| Formula | Symmetry | Case | Method | Remark | Result |
|---|---|---|---|---|---|
| MgP4 | P-1, No. 2 | As incorporated on the P sublattice (4-fold site), 1/24 substitution | HSE06 | doubtful: the cell isn't fully relaxed | calculated widest band gap in the vicinity of the Fermi level 1.143 eV; calculated highest occupied to lowest unoccupied eigenvalue gap 1.143 eV |
| Zr4AuGaN2 | P-6m2 | neutral Ga-on-Zr antisite (site 1 of 2), 32-atom cell | PBEsol | - | electronic density of states near the Fermi level (within about 0.4 eV) 0.483 states/eV per atom |
| TaTi2Zn6 | P6/mmm, No. 191 | - | PBEsol | - | volume 14.7 Å³/atom |
| HfTi3Nb2N6 | P4/mmm | Zr substituting for Hf, 1 in 4 | BEEF-vdW | doubtful: it includes the strain energy of another functional's geometry | substitutional energy 0.13 eV |
| (0001) In3Mg2 surface | R-3m, No. 166 | thickness t = 12.2 Å | EV93 | - | E_vac − E_F 3.54 eV |
| MnAs2F12 | P-1 | sheet, 2 layers | r²SCAN+rVV10 | - | net magnetization 0.33 μ_B/atom |
| monoclinic O3W | P21/c, No. 14 | Pd incorporated on the W sublattice (site 1 of 2), 1/8 substitution | vdW-DF2 | doubtful: the moment doesn't fit the electron count, so bands are partly filled on this k-mesh | total spin magnetic moment of the cell 1.334 Bohr magnetons; highest spin moment of any atom 0.128 Bohr magnetons |
| (0 0 1) Cl4Gd2S surface | C2/c, No. 15 | thickness t = 3.4 Å | HISS | - | net magnetization 2.00 μ_B/atom |
| Fe3Ga2 | R-3m, No. 166 | - | PBEsol | - | volume 12.0 Å³/atom |
| MnNi6Sb | P-6m2, No. 187 | Pt incorporated on the Ni sublattice (site 2 of 2), 1/18 substitution | PBEsol+DMFT | not the ground state | largest local d moment surviving at long times in the paramagnet 3.677 Bohr magnetons; maximum short-time (τ = 0) d-shell moment 3.809 Bohr magnetons |
| BiK4S4Sb3Se4 | Cm, No. 8 | - | PBEsol | doubtful | reciprocal of the direction-averaged inverse hole effective mass 0.992 mₑ |
| orthorhombic CaO3Zr | Pnma, No. 62 | K incorporated on the Zr sublattice, 1/8 substitution | DD-r²SCANH | - | calculated highest occupied to lowest unoccupied eigenvalue gap 3.484 eV; total spin magnetic moment of the cell 3 Bohr magnetons; highest spin moment of any atom 0.765 Bohr magnetons |
| (1 0 0) Co2Pt surface | Pnma, No. 62 | thickness t = 7.7 Å | HSE03 | - | calculated energy gap 0.00 eV |
| (0 0 1) AuBa8In2 surface | C2/m, No. 12 | thickness t = 22.7 Å | HSE06 | - | calculated energy gap 0.00 eV |
| Al2Cu5V | Pmmm, No. 47 | - | HSE12 | - | electronic density of states near the Fermi level (within about 0.4 eV) 0.145 states/eV per atom; highest spin moment of any atom 2.414 Bohr magnetons |
| GaNi2Ti | P4/mmm, No. 123 | neutral Ni-on-Ti antisite defect, relative to the pure elements, supercell of 32 atoms | r2SCAN | - | ΔE_f 0.63 eV |